{"compound": "Ni2TaSi (20-21) surface", "space_group": "P63/mmc", "system": "no spin", "method": "PBEsol", "E_surf [J/m^2]": 2.87}
{"compound": "InV3O9", "space_group": "C2/c", "method": "r2SCAN (on a learned potential's structures, which DFT didn't relax again where its forces were small, with any size correction from that potential's own relaxations)", "copper interstitial migration energy along the most favorable pathway [eV]": 0.42}
{"compound": "zirconium silicon selenide", "space_group": "I4/mmm", "method": "r2SCAN+rVV10", "modulus of elasticity in shear [GPa]": 70, "elastic modulus (E) [GPa]": 174}
{"compound": "CsHf6Zr3N12", "space_group": "P31m", "method": "r2SCAN", "weighted surface energy of the Wulff shape [J/m^2]": 0.57, "relative area of the most exposed facet family in the Wulff construction [%]": 73, "flatness of the Wulff construction": 5.95, "particle elongation (Gibbs–Wulff construction)": 1, "formation energy of a 5-nanometer particle [eV atom⁻¹]": -1.595}
{"compound": "In4SbAs3", "space_group": "P21/m", "system": "(001) surface", "method": "r2SCAN+rVV10", "valence band maximum below the vacuum level [eV]": 5.14}
{"compound": "Hg2NbVO6 (10-1) surface", "space_group": "P1", "method": "r2SCAN+rVV10", "E_surf [J/m^2]": 0.59}
{"compound": "SrPbV2O8", "space_group": "C2/c", "method": "r2SCAN+U", "density [g cm⁻³]": 4.71}
{"compound": "La3BiSe3", "space_group": "R3c", "method": "HSE06", "calculated smallest direct gap [eV]": 0.85, "calculated fundamental gap including spin–orbit effects [eV]": 0.63}
{"compound": "lead monoxide (0001) surface", "space_group": "R-3", "method": "r2SCAN", "valence band maximum below the vacuum level [eV]": 4.92}
{"compound": "In8Se7S5", "space_group": "Imm2", "system": "Ag interstitial", "method": "r2SCAN+rVV10", "remark": "may include the filling of a band", "binding energy (BE) of one additional Ag atom [eV]": 0.12}
{"compound": "Mg3RuI8", "space_group": "P-3m1", "method": "HSE06+D3", "calculated E_gap [eV]": 2.91}
{"compound": "Y2ThSiON4 (101) surface", "space_group": "I4/mcm", "method": "r2SCAN", "valence band maximum below the vacuum level [eV]": 4.79}